Within HSE06, a near-interface N dangling bond with two N-Si back bonds in a nitrided-SiO₂/Si(110) stack (0.2 Å into the Si from interface 2) (remark: one site in one model; the defect moves or rebonds away from this site; this method failed its lab check) is found to have a transition level above valence band of Si (+1/0) of 0.59 eV.

One impact of a neutral 8 eV He atom on bare W(100) surface (incident along the normal, on a line that passes 1.45 Å from W at the top and 1.70 Å from W at the top, slab at 0 K, depths below the host's highest atom, negative above it) was studied in r²SCAN molecular dynamics (remark: one trajectory, not a mean), where its gain in potential energy (at 99.8 fs) equals 0.42 eV.

the gas-phase dissociative ionization e⁻ + HfMe → Hf⁺ + CH3 + 2 e⁻ was studied in CCSD(T)//ωB97X-D3(BJ) (remark: not checked against measurements; an atom's spin-orbit lowering may be too small), where its thermochemical threshold energy at 0 K equals 9.40 eV.

the gas-phase dissociative electron attachment e⁻ + i-Si4H10 → SiH(SiH3)2⁻ + SiH3 was studied in r²SCAN-D4//ωB97X-D3(BJ) (remark: not checked against measurements), where its thermochemical threshold energy at 0 K equals 0.86 eV.

ZnO:Mg (layered hexagonal, planarity enforced, 50% of all cation sites, alternate (0001) planes doped) (stress-free, Zn24Mg24O48 cell) was studied in r²SCAN+rVV10, where its mean Bader charge of Mg equals 1.74 e, its mean Bader charge of Zn equals 1.29 e and its mean Bader charge of O equals -1.52 e.

Within PBEsol, the band of the torsion of OH2 bonded to Hf (3 modes per cell) on OH-covered monoclinic HfO₂(1̄11) (2.3 terminal OH nm⁻², 2.3 bridging OH nm⁻², 2.3 H₂O nm⁻²) (1.3 nm² cell) (remark: not checked against measurements; rough, from few k-points) is found to have an infrared intensity (per cell, summed over both in-plane directions) of 150 km/mol.

the reaction Hf(N(CH3)2)2(NH2)* → Hf(N(CH3)2)2* + NH2* on Hf/N-terminated HfN(100) was studied in harmonic transition-state theory on rev-vdW-DF2 (remark: this method missed its lab check on barriers; the program warned about an electronic state), where its log10 of the forward rate constant in s⁻¹ (200 °C) equals 4.9, its log10 of the forward rate constant in s⁻¹ (300 °C) equals 6.4, its log10 of the forward rate constant in s⁻¹ (400 °C) equals 7.5 and its log10 of the backward rate constant in s⁻¹ (300 °C, per site at unit coverages) equals 8.8.

RuO₄ adsorbed on hydroxylated m-ZrO₂(1̄11), 4.5 bridging OH nm⁻² (coverage 0.75 per nm², intact) was studied in rev-vdW-DF2//r²SCAN+rVV10 (remark: not checked against measurements; a bond of the surface opens), where its adsorption energy (negative if bound) equals -1.08 eV.